Simulation summary

a water interstitial (H2O or 2 OH) in amorphous In-Ga-Zn oxide of atomic ratio In:Ga:Zn = 3:2:1 (at a site beside a void where it rests at charge 0 as two hydroxyls, with O bonded to Ga at 1.88 Å, In at 2.24 Å, and O bonded to Ga at 1.98 Å, In at 2.19 Å, In at 2.37 Å) was studied in DFT-r2SCAN (remark: a learned potential made the glass; not checked against measurements, and a related check on crystals missed; one site in one model), where its ΔE(molecule → 2 OH) equals -0.73 eV.
Within DFT-HSE06, one added water molecule (whole or as two hydroxyls) in amorphous In-Ga-Zn oxide (In:Ga:Zn = 4:2:3) (at a site beside a void where it rests at charge 0 as two hydroxyls, with O bonded to Zn at 2.00 Å, In at 2.28 Å, In at 2.30 Å, and O bonded to Ga at 1.92 Å, In at 2.25 Å) (remark: a learned potential made the glass; not checked against measurements, and a related check on crystals missed; one site in one model) is found to have a ΔE(molecule → 2 OH) of -0.90 eV.
Within DFT-r2SCAN, a water interstitial (H2O or 2 OH) in amorphous In-Ga-Zn oxide of atomic ratio In:Ga:Zn = 1:3:2 (at a site beside a void where it rests at charge 0 as two hydroxyls, with O bonded to Ga at 1.86 Å, Zn at 1.94 Å, and O bonded to Ga at 1.87 Å) (remark: a learned potential made the glass; not checked against measurements, and a related check on crystals missed; one site in one model) is found to have a ΔE(molecule → 2 OH) of -0.60 eV.
absorbed moisture (a single H2O, molecular or as two -OH groups) in low-density amorphous InGaZnO$_4$ at 5.53 g/cc (at a site beside a void where it rests at charge 0 as two hydroxyls, with O bonded to In at 2.11 Å, In at 2.16 Å, and O bonded to Ga at 1.89 Å, Zn at 2.02 Å) was studied in HSE06 (relaxed in HSE06) (remark: a learned potential made the glass; not checked against measurements, and a related check on crystals missed; one site in one model), where its ΔE(molecule → 2 OH) equals -0.82 eV.
Within DFT-HSE06, a water interstitial (H2O or 2 OH) in amorphous In-Ga-Zn oxide of atomic ratio In:Ga:Zn = 2:3:1 (at a site beside a void where it rests at charge 0 as two hydroxyls, with O bonded to Ga at 1.93 Å, In at 2.21 Å, and O bonded to Zn at 2.04 Å, In at 2.19 Å) (remark: a learned potential made the glass; not checked against measurements, and a related check on crystals missed; one site in one model) is found to have a ΔE(molecule → 2 OH) of -0.98 eV.
one added water molecule (whole or as two hydroxyls) in amorphous In-Ga oxide (In:Ga = 3:1) (at a site beside a void where it rests at charge 0 as two hydroxyls, with O bonded to In at 2.08 Å, In at 2.18 Å, and O bonded to Ga at 2.02 Å, In at 2.11 Å) was studied in DD-PBE0 (remark: a learned potential made the glass; not checked against measurements, and a related check on crystals missed; one site in one model), where its ΔE(molecule → 2 OH) equals -0.38 eV.
Within HISS, one added water molecule (whole or as two hydroxyls) in amorphous Ga-Zn oxide (Ga:Zn = 2:1) (at a site beside a void where it rests at charge 0 as two hydroxyls, with O bonded to Zn at 1.99 Å, Zn at 2.00 Å, Zn at 2.18 Å, and O bonded to Zn at 2.01 Å, Zn at 2.04 Å, Ga at 2.12 Å) (remark: a learned potential made the glass; not checked against measurements, and a related check on crystals missed; one site in one model) is found to have a ΔE(molecule → 2 OH) of -1.25 eV.
Within HISS, a water interstitial (H2O or 2 OH) in amorphous In-Ga-Zn oxide of atomic ratio In:Ga:Zn = 5:1:3 (at a site beside a void where it rests at charge 0 as two hydroxyls, with O bonded to In at 2.09 Å, In at 2.21 Å, and O bonded to Zn at 2.06 Å, In at 2.16 Å, In at 2.45 Å) (remark: a learned potential made the glass; not checked against measurements, and a related check on crystals missed; one site in one model; includes a lasting rearrangement of the glass) is found to have a ΔE(molecule → 2 OH) of -1.22 eV.
Within HSE06 (relaxed in HSE06), one added water molecule (whole or as two hydroxyls) in amorphous In-Ga oxide (In:Ga = 1:2) (at a site beside a void where it rests at charge 0 as two hydroxyls, with O bonded to Ga at 1.97 Å, In at 2.20 Å, In at 2.64 Å, and O bonded to Ga at 1.90 Å, Ga at 1.97 Å) (remark: a learned potential made the glass; not checked against measurements, and a related check on crystals missed; one site in one model) is found to have a ΔE(molecule → 2 OH) of -1.24 eV.
Within HISS, one added water molecule (whole or as two hydroxyls) in amorphous Ga2O3 (at a site beside a void where it rests at charge 0 as two hydroxyls, with O bonded to Ga at 1.89 Å, Ga at 1.92 Å, and O bonded to Ga at 1.93 Å, Ga at 2.14 Å) (remark: a learned potential made the glass; not checked against measurements, and a related check on crystals missed; one site in one model) is found to have a ΔE(molecule → 2 OH) of -1.04 eV.
a water interstitial (H2O or 2 OH) in amorphous In-Ga-Zn oxide of atomic ratio In:Ga:Zn = 1:1:2 (at a site beside a void where it rests at charge 0 as two hydroxyls, with O bonded to Ga at 1.89 Å, Zn at 2.05 Å, and O bonded to Ga at 1.91 Å, In at 2.11 Å) was studied in DFT-r2SCAN (remark: a learned potential made the glass; not checked against measurements, and a related check on crystals missed; one site in one model; includes a lasting rearrangement of the glass), where its ΔE(molecule → 2 OH) equals -0.27 eV.
a water interstitial (H2O or 2 OH) in amorphous In-Ga-Zn oxide of atomic ratio In:Ga:Zn = 1:4:1 (at a site beside a void where it rests at charge 0 as a whole molecule, with O bonded to In at 2.31 Å) was studied in HISS (remark: a learned potential made the glass; not checked against measurements, and a related check on crystals missed; one site in one model), where its ΔE(molecule → 2 OH) equals 0.14 eV.
Within HSE06 (relaxed in HSE06), a water interstitial (H2O or 2 OH) in amorphous In-Ga-Zn oxide of atomic ratio In:Ga:Zn = 10:1:1 (averaged over sites lining the voids) (remark: a learned potential made the glass; not checked against measurements, and a related check on crystals missed) is found to have a ΔE(molecule → 2 OH) of -0.73 eV.
Within DD-PBE0, a water interstitial (H2O or 2 OH) in amorphous In-Ga-Zn oxide of atomic ratio In:Ga:Zn = 1:3:6 (at a site beside a void where it rests at charge 0 as two hydroxyls, with O bonded to Zn at 1.96 Å, Zn at 2.01 Å, Zn at 2.08 Å, and O bonded to Zn at 1.96 Å, Zn at 1.97 Å) (remark: a learned potential made the glass; not checked against measurements, and a related check on crystals missed; one site in one model) is found to have a ΔE(molecule → 2 OH) of -0.58 eV.
one added water molecule (whole or as two hydroxyls) in amorphous In-Zn oxide (In:Zn = 1:1) (at a site beside a void where it rests at charge 0 as two hydroxyls, with O bonded to Zn at 1.95 Å, Zn at 2.12 Å, In at 2.15 Å, and O bonded to Zn at 2.01 Å, Zn at 2.14 Å, Zn at 2.23 Å) was studied in DFT-r2SCAN (remark: a learned potential made the glass; not checked against measurements, and a related check on crystals missed; one site in one model; includes a lasting rearrangement of the glass), where its ΔE(molecule → 2 OH) equals -0.32 eV.
one added water molecule (whole or as two hydroxyls) in amorphous In-Ga oxide (In:Ga = 1:1) (at a site beside a void where it rests at charge 0 as two hydroxyls, with O bonded to Ga at 1.86 Å, In at 2.14 Å, and O bonded to Ga at 2.01 Å, In at 2.41 Å, In at 2.60 Å) was studied in HISS (remark: a learned potential made the glass; not checked against measurements, and a related check on crystals missed; one site in one model), where its ΔE(molecule → 2 OH) equals -0.70 eV.
one added water molecule (whole or as two hydroxyls) in amorphous In-Ga oxide (In:Ga = 2:1) (at a site beside a void where it rests at charge 0 as two hydroxyls, with O bonded to Ga at 1.91 Å, In at 2.25 Å, and O bonded to In at 2.09 Å, In at 2.13 Å) was studied in DFT-r2SCAN (remark: a learned potential made the glass; not checked against measurements, and a related check on crystals missed; one site in one model), where its ΔE(molecule → 2 OH) equals -0.68 eV.
a water interstitial (H2O or 2 OH) in amorphous In-Ga-Zn oxide of atomic ratio In:Ga:Zn = 2:1:1 (at a site beside a void where it rests at charge 0 as two hydroxyls, with O bonded to Zn at 1.97 Å, Zn at 2.04 Å, Ga at 2.08 Å, and O bonded to Zn at 2.01 Å, In at 2.23 Å, In at 2.35 Å) was studied in HSE06 (relaxed in HSE06) (remark: a learned potential made the glass; not checked against measurements, and a related check on crystals missed; one site in one model; includes a lasting rearrangement of the glass), where its ΔE(molecule → 2 OH) equals -1.08 eV.
one added water molecule (whole or as two hydroxyls) in amorphous Ga-Zn oxide (Ga:Zn = 1:5) (at a site beside a void where it rests at charge 0 as two hydroxyls, with O bonded to Zn at 2.01 Å, Zn at 2.05 Å, Zn at 2.09 Å, and O bonded to Ga at 1.94 Å, Zn at 2.07 Å, Zn at 2.12 Å) was studied in DFT-HSE06 (remark: a learned potential made the glass; not checked against measurements, and a related check on crystals missed; one site in one model; includes a lasting rearrangement of the glass), where its ΔE(molecule → 2 OH) equals -0.37 eV.
Within HISS, one added water molecule (whole or as two hydroxyls) in amorphous In-Zn oxide (In:Zn = 1:2) (at a site beside a void where it rests at charge 0 as two hydroxyls, with O bonded to Zn at 1.99 Å, In at 2.18 Å, In at 2.36 Å, and O bonded to In at 2.20 Å, In at 2.21 Å, Zn at 2.46 Å) (remark: a learned potential made the glass; not checked against measurements, and a related check on crystals missed; one site in one model) is found to have a ΔE(molecule → 2 OH) of -0.77 eV.
a water interstitial (H2O or 2 OH) in amorphous In-Ga-Zn oxide of atomic ratio In:Ga:Zn = 4:1:1 (at a site beside a void where it rests at charge 0 as two hydroxyls, with O bonded to In at 2.25 Å, In at 2.28 Å, In at 2.46 Å, and O bonded to In at 2.30 Å, In at 2.36 Å, In at 2.43 Å, In at 2.55 Å) was studied in DFT-HSE06 (remark: a learned potential made the glass; not checked against measurements, and a related check on crystals missed; one site in one model), where its ΔE(molecule → 2 OH) equals -1.10 eV.
Within DFT-HSE06, one added water molecule (whole or as two hydroxyls) in amorphous In-Zn oxide (In:Zn = 5:1) (at a site beside a void where it rests at charge 0 as two hydroxyls, with O bonded to In at 2.17 Å, In at 2.30 Å, In at 2.34 Å, and O bonded to In at 2.17 Å, In at 2.32 Å, In at 2.58 Å) (remark: a learned potential made the glass; not checked against measurements, and a related check on crystals missed; one site in one model) is found to have a ΔE(molecule → 2 OH) of -0.31 eV.
Within DFT-HSE06, a water interstitial (H2O or 2 OH) in amorphous In-Ga-Zn oxide of atomic ratio In:Ga:Zn = 3:1:1 (at a site beside a void where it rests at charge 0 as two hydroxyls, with O bonded to Zn at 2.05 Å, In at 2.10 Å, In at 2.53 Å, and O bonded to In at 2.19 Å, In at 2.22 Å, In at 2.33 Å) (remark: a learned potential made the glass; not checked against measurements, and a related check on crystals missed; one site in one model) is found to have a ΔE(molecule → 2 OH) of -0.57 eV.
one added water molecule (whole or as two hydroxyls) in amorphous In-Ga-Zn oxide (In:Ga:Zn = 2:1:2) (at a site beside a void where it rests at charge 0 as two hydroxyls, with O bonded to In at 2.11 Å, In at 2.22 Å, and O bonded to Ga at 1.85 Å, In at 2.16 Å) was studied in HISS (remark: a learned potential made the glass; not checked against measurements, and a related check on crystals missed; one site in one model), where its ΔE(molecule → 2 OH) equals -0.42 eV.